{"compound": "Au1 Pd3(1 0 0) slab", "space_group": "I4/mmm", "system": "7.9-Å-thick slab", "method": "HSE06", "electronic density of states near the Fermi level (within about 0.2 eV) [states/eV per atom]": 0.757}
{"compound": "Ca1 Ir2 Sc1 Ta1", "space_group": "I-4m2", "method": "PBEsol", "electronic density of states near the Fermi level (within about 0.2 eV) [states/eV per atom]": 0.699, "Voigt–Reuss–Hill shear modulus [GPa]": 36.07, "Hill Young's modulus E_H [GPa]": 99.37, "C11 [GPa]": 163.7, "C12 [GPa]": 120.3, "C13 [GPa]": 110.3}
{"compound": "Ca1 Ge1 Rh1 Si2(1 0 0) slab", "space_group": "I4mm", "system": "8.3-Å-thick slab", "method": "WC", "remark": "doubtful", "electronic density of states near the Fermi level (within about 0.2 eV) [states/eV per atom]": 0.515}
{"compound": "Mo2 Nb3 Ru1", "system": "(010)-cut slab, ~14 Å slab cut parallel to {110} of the cubic parent structure, with Pt occupying the outermost Ru sites", "method": "LDA", "remark": "doubtful", "electronic density of states near the Fermi level (within about 0.2 eV) [states/eV per atom]": 0.756}
{"compound": "Al1 Mo1 Ta1 Ti1(1 1 0) slab", "space_group": "P4mm", "system": "9.2-Å-thick slab", "method": "r2SCAN+SOC", "electronic density of states near the Fermi level (within about 0.2 eV) [states/eV per atom]": 0.752}
{"compound": "TaRuRhGa", "space_group": "I-4m2", "system": "(100) surface, 8.2 Å film", "method": "PBEsol", "electronic density of states near the Fermi level (within about 0.2 eV) [states/eV per atom]": 0.736}
{"compound": "Au5 Cu1 Sn4", "system": "(110)-cut slab, approx. thickness 12 Å, Ag instead of the outermost Sn", "method": "vdW-DF2", "electronic density of states near the Fermi level (within about 0.2 eV) [states/eV per atom]": 0.389}
{"compound": "Mo1 Si1 V1", "system": "(10-10)-cut slab, thickness t ≈ 12 Å (ordered-cell indices), Zr substitution at the outermost V sites", "method": "HSE12", "electronic density of states near the Fermi level (within about 0.2 eV) [states/eV per atom]": 0.308}
{"compound": "V3Co7", "space_group": "C2/m", "method": "PBEsol+SOC", "electronic density of states near the Fermi level (within about 0.2 eV) [states/eV per atom]": 0.980}
{"compound": "Sb1 Ti3(1 1 1) slab", "space_group": "Pm-3m", "system": "4.7-Å-thick slab", "method": "rMS-RPBEl", "electronic density of states near the Fermi level (within about 0.2 eV) [states/eV per atom]": 1.498}
{"compound": "Rh5 Ti1 Zn2", "space_group": "I4/mmm", "method": "r²SCAN", "electronic density of states near the Fermi level (within about 0.2 eV) [states/eV per atom]": 0.501}
{"compound": "Hf3 Mn4 Ta1(1 1 0) slab", "space_group": "P4/mmm", "system": "10.9-Å-thick slab", "method": "r²SCAN", "electronic density of states near the Fermi level (within about 0.2 eV) [states/eV per atom]": 0.700, "spin polarization P close to the Fermi level [%]": -50.95, "largest local spin magnetic moment μ_spin [μ_B]": 3.382}
{"compound": "Fe1 Ga1 Pt3(1 0 0) slab", "space_group": "C2/c", "system": "4.4-Å-thick slab", "method": "HISS", "electronic density of states near the Fermi level (within about 0.2 eV) [states/eV per atom]": 0.260, "spin polarization P close to the Fermi level [%]": 7.48, "largest local spin magnetic moment μ_spin [μ_B]": 3.626}
{"compound": "Au2 Ga2 Sc1 Y1", "system": "(11-20)-cut slab, approx. thickness 9 Å, Ag instead of the outermost Au", "method": "r²SCAN", "electronic density of states near the Fermi level (within about 0.2 eV) [states/eV per atom]": 0.485}
{"compound": "Hf3 Si2(1 0 1) slab", "space_group": "P4/mbm", "system": "8.0-Å-thick slab", "method": "PBEsol", "electronic density of states near the Fermi level (within about 0.2 eV) [states/eV per atom]": 0.811}
{"compound": "Au4 Pd3 Y1", "space_group": "I4/mmm", "method": "vdW-DF2", "electronic density of states near the Fermi level (within about 0.2 eV) [states/eV per atom]": 0.496}